Computed values

When the etch step (*Si)SiF3 + H2O(g) → *SiH + SiF3(OH)(g) (H2O breaking the last Si-Si back bond; once the site has reacted with 2 F2) on F-terminated Si(110) (one F per surface Si atom) (1.25 nm² cell) is calculated with HSE06-D3(BJ)//r2SCAN+rVV10 (remark: not checked against measurements; may include the relief of strain in an etched pit), the net energy change from isolated reactants to isolated products is -2.13 eV, the energy change on forming the adsorbed products from the separated reactants is -2.53 eV and the desorption energy of the gas-phase product is 0.40 eV.
When a C atom (in C9H21O3Ti; bonded to 3 H and C; one of 6 alike) of the adsorbed product of the step Ti(OiPr)4 → Ti(OiPr)3* + OiPr* on bare TiN(100) (coverage 0.86 per nm²) is calculated with RPBE ΔSCF on r2SCAN+rVV10 geometries (remark: its lab check passed, but had no case like this; not fully relaxed in its magnetic state; the product may have lower forms; the hole is probably overscreened in this small cell), the C 1s core-level binding energy relative to EF (calibrated against one experimental peak) is 286.11 eV.
When a cobalt-for-silicon substitution (Co_Si) in 3C-carborundum (neutral, 1 unpaired electron) is calculated with r2SCAN meta-GGA (remark: rough, as its spin state depends on the k-points; rough, as a distortion around the defect is nearly unstable), the harmonic cobalt–carbon stretch constant for the 3 closest carbon atoms is 8.5 eV/Å² and the spring constant along the line from cobalt to the 4th closest carbon atom is 7.9 eV/Å².
We ran r2SCAN meta-GGA on an Zn atom inserted into amorphous Pd80Si20 (relaxed from the largest voids, mean over sites) (remark: this method missed its lab check; a learned potential made the glass; single hops understate the barrier to diffusion) and found that its lowest hopping barrier (single jump) is 0.74 eV.
When an O atom (bonded to 2 In and 1 Ga; 3.46 Å from the defect) at an O vacancy with one H 3.2 Å away (charge -1; as H on metal; the missing O was bonded to 3 In and 1 Ga; the metals nearest to the vacant site are Ga at 1.7 Å, In at 1.8 Å, In at 2.5 Å, Ga at 3.6 Å and Ga at 3.7 Å) in a-In-Ga-O (cation ratio In:Ga = 1:1) is calculated with HSE06 on r2SCAN geometries (remark: such values missed their lab check; a learned potential made the glass; metals trap two of the electrons, and in HSE06 such forms are almost never as stable as charge +1), the ¹⁷O quadrupolar coupling constant C_Q is 5.63 MHz.
When the fluorine–tin complex (F_i–Sn_Ge) in diamond-cubic germanium (at the measured lattice, charge +1, C1 but nearly Cs symmetry) is calculated with r2SCAN meta-GGA, the F-Ge bond distance at the defect in the 64-site cell with one k-point is 1.887 Å and the net spin magnetic moment is 0 μ_B.
We ran PBE0-D3(BJ)//ωB97X-D3(BJ) on gaseous TaCl3(OiPr)2 (name: trichlorodiisopropoxotantalum) (remark: not checked against measurements) and found that its ionisation energy (vertical) is 9.94 eV, its adiabatic ionisation potential (AIP) is 8.97 eV, its vertical electron affinity is 1.04 eV, its EA (adiabatic) is 1.44 eV and its vertical electron detachment energy of the anion is 1.89 eV.
We ran binary-encounter-Bethe (BEB) theory on Hartree-Fock orbitals with an ωB97M-V threshold on gaseous Ga(NMe3) (name: (trimethylamine)gallium) (remark: this method missed its lab check) and found that its maximum total electron-impact ionization cross section is 14.9 Å².
We ran DFT (PBEsol) on H diffusion along the coincidence interface of Cu(111) with N-terminated WC-type TaN(0001) (matched at 4:3 surface cells, rotated by 30°, TaN strained by -0.6% and -0.6%) (remark: the same calculation in r2SCAN missed its lab check; an idealized interface) and found that its energy of substitutional H above the most favourable H configuration there is 0.00 eV and its relative energy of interstitial H, referenced to the most stable H state there is 0.42 eV.
We ran PW6B95-D3(BJ)//ωB97X-D3(BJ) on the exchange reaction TaBr5(g) + TiCl4(g) → TaBr4Cl(g) + TiBrCl3(g) (remark: not checked against measurements) and found that its molar reaction enthalpy ΔrH at T = 298 K is -2.6 kJ/mol.
When the bound O–vacancy pair, with the vacancy on the N site, in NbN (niobium(III) nitride) in P-6m2, #187 is calculated with PBEsol on rescaled r2SCAN geometries (remark: not checked against measurements), the log₁₀ cv for 50% O trapping at 100 °C (cv in vacancies per host atom) is -83.7, the log₁₀ cv for 50% O trapping at 400 °C (cv in vacancies per host atom) is -46.7 and the log₁₀ cv for 50% O trapping at 800 °C (cv in vacancies per host atom) is -29.6.
When the gas-phase RuCl2(CO)3 + Zn(C2H5)2 ligand-exchange product complex before dissociation into Ru(C2H5)Cl(CO)3 and Zn(C2H5)Cl (singlet) is calculated with PW6B95-D3(BJ)//ωB97X-D3(BJ) (remark: not checked against measurements), the H − H(separated reactants) at 298 K is -220.6 kJ/mol.
When the gas-phase dissociative ionization e⁻ + GeCl3(NMe2) → GeCl2(NMe2) + Cl⁺ + 2 e⁻ is calculated with CCSD(T)//ωB97X-D3(BJ) (remark: not checked against measurements), the Eth (thermochemical, 0 K) is 16.74 eV.
We ran r2SCAN+rVV10 on InMe3 adsorbed on AlN(0001), with OH on three in four of the top Al atoms and H2O on the rest (coverage 1.00 per nm², intact) (remark: not checked against measurements; the slab has an unscreened polarization field; the surface is metastable, as it has a lower form; a bond of the surface opens) and found that its adsorption energy (negative if bound) is -1.01 eV.
When gaseous NCl (name: nitrogen monochloride) is calculated with binary-encounter-Bethe (BEB) theory on G0W0 levels//ωB97X-D3(BJ) (remark: not checked against measurements), the E(σ_max) for electron-impact ionization is 78 eV.
When the gallium–copper complex (Ga_Zn–Cu_Zn) in wurtzite zinc monoxide in P63mc, #186 (charge +1, spin 1/2, about C1 symmetry, nucleus: Cu with 4 O at 1.91 to 2.20 Å, part of the defect and with the most spin) is calculated with r2SCAN on HSE06 geometries (remark: transition-metal guests' couplings missed their lab check; much of the isotropic part may be the PAW potential's error; the orbital term is left out, and may be large), the ⁶³Cu isotropic hyperfine constant is -219 MHz.
When a beryllium-for-arsenic substitution (Be_As) in alpha-diarsenic triselenide (on the 4e site with 3 Se neighbours at a mean 2.42 Å) is calculated with r2SCAN+rVV10, the no. of unpaired e⁻ (charge +1) is 0.0, the no. of unpaired e⁻ (charge 0) is 1, the no. of unpaired e⁻ (charge -1) is 0.0 and the Be site-projected magnetic moment inside the PAW augmentation sphere, defect charge 0 is 0.00 μ_B.
When the surface reaction CH2NH* → CH2N* + H* over θ-CuAl2(101) (Al/Cu termination) is calculated with r2SCAN+rVV10//rev-vdW-DF2 (remark: the same calculation in rev-vdW-DF2 missed its lab check), the intrinsic activation energy of the surface step, from the adsorbed reactant is 1.24 eV and the transition-state energy relative to the gas-phase reactant is -0.64 eV.
We ran rev-vdW-DF2 with HSE06 band edges on an oxygen-for-selenium substitution (O_Se) in orthorhombic diantimony triselenide in Pnma, #62 (on the 4c site with 3 Sb neighbours at a mean 2.76 Å, with the pure elements as reservoirs) (remark: a lower state may be missing; not checked against measurements) and found that its defect formation energy with EF halfway between the VBM and CBM is -1.14 eV and its ground-state defect charge for EF − EV = Eg/2 is 0.00 e.
We ran r2SCAN ΔSCF on a Ga atom (neighbours O at 1.86, 1.88, 1.90, 1.98 and 2.33 Å; nearest metal Zn at 2.85 Å) in a-In–Ga–Zn–O with cation ratio In:Ga:Zn = 2:1:2 (defect-free, quenched sample 5) (remark: not checked against measurements; a learned potential made the glass) and found that its Ga 2p core-level shift (CLS) from the mean Ga binding energy in the pristine film is -0.14 eV.
We ran r2SCAN+rVV10 on the band of the scissor of NH2 bonded to Hf and Si (mixed with the scissor of NH2 bonded to Hf; scissor of NH2 bonded to Si; 2 modes per cell) at the reacting site before the step N-H* + N-Hf(NH2)3* → (N)2Hf(NH2)2* + NH3 (earlier: HfCl4 binds at N-H and loses Cl as HCl, then NH3 replaces the grafted group's Cl with NH2, releasing HCl (three times)) on β-Si3N4(0001) surface terminated with 6.0 NH2 and 6.0 NH per nm² (1.5 nm² cell) (remark: such values missed their lab check in r2SCAN+rVV10) and found that its position of the band's lowest-lying mode in the harmonic approximation is 1563 cm⁻¹ and its harmonic vibrational frequency of the band's highest mode is 1595 cm⁻¹.
We ran B2GP-PLYP-D3(BJ)//ωB97X-D3(BJ) on the gas-phase dissociative electron attachment e⁻ + CoCp(CO)(OH2) → CoCp(CO)⁻ + H2O (remark: not checked against measurements; a ground state's spin is unsure; spin-contaminated) and found that its Eth (thermochemical, 0 K) is -0.67 eV.
When TiO2 in the rutile structure with Dy on 1 of the Ti sites and H on 1 of the interstitial sites in 16 formula units (lowest arrangement found, stress-free, space group P1, the ideal rutile cell's axes a ≤ b) is calculated with PBEsol on r2SCAN+rVV10 geometries (remark: not checked against measurements; the rutile cell can't hold a distortion that may lower it), the average Born effective charge of O along the a axis is -2.96 e, the site-averaged b-axis Born effective charge of oxygen is -2.99 e, the mean Z*cc(O) is -3.58 e, the average Born effective charge of H along the a axis is 0.80 e, the site-averaged b-axis Born effective charge of hydrogen is 0.54 e and the mean Z*cc(H) is 0.43 e.
We ran DFT (PBEsol) on the band of the O-H stretch of weakly hydrogen-bonded OH bonded to Si (3 modes per cell) at the reacting site after the step O-SiMe3* + Al2Me6 → O-Al2Me5* + SiMe4 (earlier: SiMe3(NMe2) binds at O-H and loses NMe2 as HNMe2) on α-cristobalite SiO2(101) surface with 4.9 single silanol groups per nm² (1.6 nm² cell) (remark: such values missed their lab check in r2SCAN+rVV10; the product may have lower forms) and found that its intensity-weighted ⟨ν̃_harm⟩ is 3525 cm⁻¹.